DFT results

DFT (PBEsol) gives PdAuIn2 in P-3m1 ((0001) in-plane biaxial strain of +3%, no out-of-plane cell relaxation) a density of states within about 0.2 eV of the Fermi energy of 0.420 states/eV per atom, a mean carrier speed at the Fermi energy of 9.231 10⁵ m/s, a strain energy Es of 21.59 meV/atom and an average in-plane stress (tensile positive) of 5.058 GPa. revTPSS predicts that MgZnSi in P-62m has a density of states within about 0.2 eV of the Fermi energy of 0.274 states/eV per atom. DFT (r2SCAN) predicts that Pd2CuGa in P4/mmm has a density of states within about 0.2 eV of the Fermi energy of 0.176 states/eV per atom and a mean carrier speed at the Fermi energy of 6.324 10⁵ m/s. r²SCAN+SOC predicts that Ta2PtCu3 in R-3m has a density of states within about 0.2 eV of the Fermi energy of 0.875 states/eV per atom. DFT (PBEsol) gives WMn2Pt in P4/mmm (-0.8% uniaxial deformation along [110]) a density of states within about 0.2 eV of the Fermi energy of 0.770 states/eV per atom, a mean carrier speed at the Fermi energy of 3.850 10⁵ m/s, an electron spin polarization in an energy window around EF of -31.24 %, a max. atomic spin moment ms of 1.120 Bohr magnetons, a strain energy Es of 1.102 meV/atom and a tension-positive uniaxial stress of -3.443 GPa. hybrid DFT (HSE06) gives vanadium in Im-3m (-0.75% uniaxial deformation along [111]) (remark: doubtful: the average over energy may be far from the value at the Fermi level itself, and can even change the other way) a density of states within about 0.2 eV of the Fermi energy of 1.312 states/eV per atom. DFT (r2SCAN) gives ordered Mg0.5Cd0.5Cu in I4/mmm (constrained to the MgAgCu2 lattice) a density of states within about 0.2 eV of the Fermi energy of 0.280 states/eV per atom, a mean carrier speed at the Fermi energy of 11.10 10⁵ m/s, an orientationally averaged unscreened plasma frequency of 8.284 eV, a basal-plane Drude plasma energy ħω_p of 8.285 eV, a ħω_p,c of 8.283 eV and an orientationally averaged ρλ figure of merit of 8.661 10⁻¹⁶ Ω m². DFT (r2SCAN) gives Co3CuAl2 in P4mm ((001) in-plane biaxial strain of +1.5%) a density of states within about 0.2 eV of the Fermi energy of 0.684 states/eV per atom, an electron spin polarization in an energy window around EF of -49.33 %, a max. atomic spin moment ms of 1.748 Bohr magnetons, a strain energy Es of 0.905 meV/atom and an average in-plane stress (tensile positive) of 1.226 GPa. SCAN gives CoSiN2 in P6_3/mmc a density of states within about 0.2 eV of the Fermi energy of 0.717 states/eV per atom. hybrid DFT (HSE06) gives vanadium carbide in Cmcm (constrained to the VB lattice) a density of states within about 0.2 eV of the Fermi energy of 0.517 states/eV per atom and a mean carrier speed at the Fermi energy of 5.310 10⁵ m/s. DFT (r2SCAN) predicts that ZrTa2C in Cmmm has a density of states within about 0.2 eV of the Fermi energy of 0.521 states/eV per atom and a mean carrier speed at the Fermi energy of 3.914 10⁵ m/s. r²SCAN+SOC gives La2AgC in R-3m a density of states within about 0.2 eV of the Fermi energy of 0.761 states/eV per atom and a mean carrier speed at the Fermi energy of 3.051 10⁵ m/s. MS0 predicts that CaAg2GaGe in I4mm (constrained to the SrAg2GaGe lattice) has a density of states within about 0.2 eV of the Fermi energy of 0.400 states/eV per atom. hybrid DFT (HSE06) gives CuAgZn2 in Fm-3m a density of states within about 0.2 eV of the Fermi energy of 0.215 states/eV per atom, a mean carrier speed at the Fermi energy of 15.98 10⁵ m/s, a Hill shear modulus of 28.84 GPa, a polycrystalline Young's modulus (Hill) of 78.99 GPa, a c11 of 110.5 GPa and a c12 of 96.01 GPa. r²SCAN+SOC gives BaNi2Cu3 in P6/mmm a density of states within about 0.2 eV of the Fermi energy of 0.429 states/eV per atom. v2-sregTM predicts that Cu3BiSe4 in P-43m has a density of states within about 0.2 eV of the Fermi energy of 0.619 states/eV per atom. AM05 gives NbCo2 in Immm a density of states within about 0.2 eV of the Fermi energy of 1.377 states/eV per atom, a mean carrier speed at the Fermi energy of 2.394 10⁵ m/s, an electron spin polarization in an energy window around EF of -40.73 % and a max. atomic spin moment ms of 0.827 Bohr magnetons. hybrid DFT (HSE06) predicts that BaRh3Ge2 in P6/mmm (remark: doubtful: differences from other cells or methods may come from unequal k-meshes, smearings or other settings) has a density of states within about 0.2 eV of the Fermi energy of 0.267 states/eV per atom. DFT (r2SCAN) gives Hf3S2Se3Te in P3m1 ((0001) in-plane biaxial strain of -1.6%) a density of states within about 0.2 eV of the Fermi energy of 0.168 states/eV per atom. MS-PBEl gives Ta2W2MoN5 in P3m1 a density of states within about 0.2 eV of the Fermi energy of 0.415 states/eV per atom. DFT (r2SCAN) gives ZrRuRhGa in F-43m (shear strain of +1.12% between the [110] and [001] directions) a density of states within about 0.2 eV of the Fermi energy of 0.086 states/eV per atom, a strain energy Es of 0.599 meV/atom and a τ of 1.099 GPa. r²SCAN+rVV10 predicts that SnGeIn2S5 in R3m has a density of states within about 0.2 eV of the Fermi energy of 0.166 states/eV per atom, a Hill shear modulus of 17.03 GPa, a polycrystalline Young's modulus (Hill) of 43.90 GPa, a c11 of 91.92 GPa, a c12 of 46.70 GPa and a c13 of 22.47 GPa. DFT (PBEsol) gives A15 V3Ge in Pm-3n (-1.5% uniaxial strain along [001]) a density of states within about 0.2 eV of the Fermi energy of 1.464 states/eV per atom, a strain energy Es of 0.052 meV/atom and a tension-positive uniaxial stress of -2.088 GPa. DFT (PBEsol) predicts that PdCd in Pm-3m has a density of states within about 0.2 eV of the Fermi energy of 0.400 states/eV per atom. DFT (PBEsol) gives BaSrZnSi in R3m (constrained to the BaSrZnAl lattice) a density of states within about 0.2 eV of the Fermi energy of 0.563 states/eV per atom and a mean carrier speed at the Fermi energy of 2.399 10⁵ m/s. AM05 gives Zr4GaGeC2 in P-6m2 (constrained to the Zr4GaSnC2 lattice) a density of states within about 0.2 eV of the Fermi energy of 0.359 states/eV per atom. DFT (PBEsol) predicts that Co2AgGa2 in P-3m1 has a density of states within about 0.2 eV of the Fermi energy of 0.827 states/eV per atom, an electron spin polarization in an energy window around EF of -1.34 %, a Hill shear modulus of 34.95 GPa, a polycrystalline Young's modulus (Hill) of 97.05 GPa, a c11 of 196.6 GPa and a c12 of 149.5 GPa. DFT (PBEsol) gives WC-type zirconium monosulfide in P-6m2 ((10-10) in-plane biaxial strain of +2%) a density of states within about 0.2 eV of the Fermi energy of 0.110 states/eV per atom, a strain energy Es of 11.87 meV/atom and an average in-plane stress (tensile positive) of 5.511 GPa. r²SCAN+SOC gives Ir2PtNiAl2 in P4mm (constrained to the Co2PtNiAl2 lattice) a density of states within about 0.2 eV of the Fermi energy of 0.586 states/eV per atom. MS-B86bl predicts that AuNiSn in P4/nmm has a density of states within about 0.2 eV of the Fermi energy of 0.606 states/eV per atom. TPSS predicts that orthorhombic OsB2 in Pmmn (+1% biaxial strain in the (001) plane) has a density of states within about 0.2 eV of the Fermi energy of 0.205 states/eV per atom, a strain energy Es of 3.695 meV/atom and an average in-plane stress (tensile positive) of 6.517 GPa. hybrid DFT (HSE06) gives KCu4P3 in R-3m a density of states within about 0.2 eV of the Fermi energy of 0.365 states/eV per atom.